Computed values

Within GGA-PBEsol, DyNbS4 (I-4m2) (at p = 3 GPa) is found to have a magnetic moment of 0.84 μ_B/atom.

hexagonal FeTe (P63/mmc) (-0.5% uniaxial strain along [0001]) was studied in LDA, where its magnetic moment equals 0.98 μ_B/atom.

A sheet of FeI2 was studied in GGA-PBEsol, where its magnetic moment equals 1.33 μ_B/atom.

Fe3CoPdNi (Amm2) (uniaxially strained by -1.5% along [001]) was studied in GGA-PBEsol, where its magnetic moment equals 1.73 μ_B/atom.

LaBiFe2O6 (R3) (+1.6% equibiaxial strain in (0001), other strain components zero) was studied in HSE, where its magnetic moment equals 1.00 μ_B/atom.

MgFe3B2 (P6_422) was studied in GGA-PBE, where its magnetic moment equals 0.83 μ_B/atom.

Within optB86b-vdW, FePtNi2 (C2/m) is found to have a magnetic moment of 1.10 μ_B/atom.

SrLaFe3O7 (Cmm2) was studied in PBE+U, where its magnetic moment equals 0.42 μ_B/atom.

Fe2Co2Pd3Ni (P2/m) (+1.6% equibiaxial strain in (001), other strain components zero) was studied in WC, where its magnetic moment equals 1.43 μ_B/atom.

Within GGA-PBEsol, SrVBi2 (I4/mmm) (-0.5% biaxial strain in the (001) plane) is found to have a magnetic moment of 0.72 μ_B/atom.

Within GGA-PBE, TiCd2 (P63/mmc) (on the lattice of TiZn2) (remark: doubtful) is found to have a magnetic moment of 0.36 μ_B/atom.

Within LDA, perovskite TlMnF3 (uniaxially strained by +2.25% along [001]) is found to have a magnetic moment of 0.00 μ_B/atom.

CdI2-type VCl2 was studied in GGA-PBEsol (remark: not the ground state), where its magnetic moment equals 1.00 μ_B/atom.

HfVSe4 (Cmmm) (+1% uniaxial strain along [100]) was studied in GGA-PBEsol, where its magnetic moment equals 0.17 μ_B/atom.

Within PBE+U, FeCo3Ni8O16 (R3m) is found to have a magnetic moment of 0.18 μ_B/atom.

Mn2ZnCoGe2 (P-6m2) was studied in optB88-vdW, where its magnetic moment equals 0.91 μ_B/atom.